tetragonal AlGaSrSe₄ (P4/nbm, tetragonal), (101) surface plane, 9.6 Å thin film | hybrid DFT (HSE06) | IP: 6.33 eV
SnPtSSe3 (P3m1), neutral Pt vacancy, 24-atom cell, from the pure elements | optB88-vdW (remark: doubtful: it includes the strain energy of another functional's geometry) | defect formation enthalpy ΔH_f: 3.56 eV
tetragonal VLi₂GeO₅ (P4/nmm, tetragonal), lithium-site magnesium (Mg_Li), 12.5% Mg doping | optB88-vdW | net spin magnetic moment per cell: 5 μ_B | maximum site-projected spin moment: 1.264 μ_B
RhNi4Cu4 (I4/mmm), (100) surface, 7.6 Å film | DFT (r2SCAN) | mean nearest-neighbor separation: 2.421 Å | film thickness (nucleus to nucleus): 6.080 Å | minimum interatomic distance: 2.383 Å
monoclinic TiZrHf₂Se₈ (P2, monoclinic), 2D form, number of layers: 2 | rev-vdW-DF2 | electron affinity χ: 5.46 eV
VTiC₂, (112̄0)-oriented film, thickness t ≈ 7 Å (ordered-cell indices), W substitution at the outermost V sites | DFT (r2SCAN) | density of states within about 0.2 eV of the Fermi energy: 0.540 states/eV per atom
Al₃CuFe₂, (110)-oriented film, ~8 Å thick | DFT (r2SCAN) | calculated VBM–CBM gap: 0.00 eV
trigonal Sc₂S₃ (P3̄m1, trigonal), 2D form, number of layers: 3 | DFT (LDA) | CBM effective mass: 0.84 m₀
hexagonal Hf₂GeSb (P6₃/mmc, hexagonal), neutral germanium-on-hafnium antisite (Ge_Hf), 32 atoms per supercell | DFT-PBEsol | density of states within about 0.4 eV of the Fermi energy: 0.462 states/eV per atom
V3Mo3Al (P-1), (010) surface, 11.3 Å film | DFT (r2SCAN) | mean nearest-neighbor separation: 2.521 Å | film thickness (nucleus to nucleus): 10.21 Å | minimum interatomic distance: 2.365 Å
TiNi2Al (P63/mmc), Zn substituting for Al, 1 in 8 | DFT-PBEsol | density of states within about 0.4 eV of the Fermi energy: 0.695 states/eV per atom
tetragonal Al₃Ni₂Rh (P4/mmm, tetragonal), (101) surface plane, 13.8 Å thin film | DFT-PBEsol | vacuum work function: 4.38 eV
scheelite-type BiLiF₄, fluorine-site sulfur (S_F), on 1 of 16 sublattice sites | DFT (r2SCAN) | net spin magnetic moment per cell: 1 μ_B | maximum site-projected spin moment: 0.694 μ_B
tetragonal Ag₅Pt₄ (I4/mmm, tetragonal), platinum-site copper (Cu_Pt), on 1 of 12 sublattice sites | DFT (r2SCAN) | a: 8.553 Å | cell length c: 3.975 Å | average of the 12 shortest interatomic distances from the doping site: 2.800 Å | change in average atomic volume: -0.749 %
hexagonal ZnSc₆Sb₂ (P6̄2m, hexagonal), neutral antimony vacancy defect (Vac_Sb), 27 atoms per supercell | DFT-PBEsol | density of states within about 0.4 eV of the Fermi energy: 1.396 states/eV per atom
triclinic Nb₂SnBaO₈ (P1̄, triclinic), neutral niobium vacancy defect (Vac_Nb), 36 atoms per supercell | DFT-PBEsol | net spin magnetic moment per cell: 1 μ_B | maximum site-projected spin moment: 0.273 μ_B
tetragonal NiPd₂Pt₂Co₃ (P4̄m2, tetragonal), cobalt-site aluminum (Al_Co) (site 3 of 3), on 1 of 12 sublattice sites | DFT (r2SCAN) | ΔE_sub: -2.11 eV
tetragonal Pd₁₂Hf₃Mg (P4/mmm, tetragonal), palladium-site cobalt (Co_Pd) (site 1 of 5), on 1 of 24 sublattice sites | DFT (r2SCAN) | spin polarisation in the vicinity of the Fermi level: -17.15 % | net spin magnetic moment per cell: 2.222 μ_B | maximum site-projected spin moment: 2.085 μ_B
tetragonal MnCoCaGe₂ (I4̄m2, tetragonal), (100) surface plane, 3.9 Å thin film | DFT-PBEsol | net spin moment: 0.79 Bohr magnetons per atom
cubic ZnCoRuTa (F4̄3m, cubic), (110) surface plane, 12.7 Å thin film | DFT (r2SCAN) | density of states within about 0.2 eV of the Fermi energy: 0.509 states/eV per atom
SrCd2SbBi (Cm) | AM05 | calculated VBM–CBM gap: 0.00 eV
monoclinic SnBePAs (Cc, monoclinic), neutral phosphorus vacancy defect (Vac_P), pure-element reservoirs, 32-atom supercell | hybrid DFT (HSE06) (remark: doubtful: it includes the strain energy of another functional's geometry) | defect formation enthalpy ΔH_f: 2.36 eV
LaCu4In (F-43m), Sr substituting for La, 1 in 4 | r2SCAN+D3(BJ)-ATM | ΔE_sub: 0.86 eV
tetragonal LaBa₃O₄ (I4/mmm, tetragonal), (100) surface plane, 8.0 Å thin film | DFT (r2SCAN) | vacuum work function: 2.55 eV
tetragonal CdLiCsTe₂ (I4̄m2, tetragonal), cesium-site rubidium (Rb_Cs), on 1 of 9 sublattice sites | DFT-PBEsol | ΔE_sub: 0.20 eV
Rb2MgCl2I2 (I4/mmm) | r2SCAN+D3(BJ) | calculated largest energy gap near the Fermi level: 4.291 eV | calculated E_LUMO − E_HOMO: 4.291 eV
GaNi₂Hf₂, (101)-oriented film, ~12 Å thick, indexed on the ordered crystal's axes | SG4 | vacuum work function: 3.52 eV
trigonal Ga₂TaTi₃C₂ (P3m1, trigonal) | MS-B86bl (remark: doubtful: it includes the strain energy of another functional's geometry) | ΔH_f: -0.77 eV/atom
La3Co3Sb (P63/m), (0001) surface, 4.2 Å film | hybrid DFT (HSE06) | net spin moment: 0.14 Bohr magnetons per atom
orthorhombic CuPdLa₂ (Amm2, orthorhombic) | PET-OMat-S (machine-learned potential) | bulk modulus: 55 GPa
rhombohedral BiScSrBaO₆ (R3, rhombohedral) | DFT-PBEsol | maximum phonon frequency at Γ (simulation cell): 691.2 cm⁻¹
1T-VSe2 (P-3m1), S substituting for Se, 1 in 18 | PBEsol+DMFT (remark: doubtful: the cells may differ in a second way, such as a distortion that only some of them made, so their differences needn't come from the stated change) | largest long-lived d-shell local moment in the paramagnetic state: 0.733 μ_B | maximum equal-time d-shell moment: 1.965 μ_B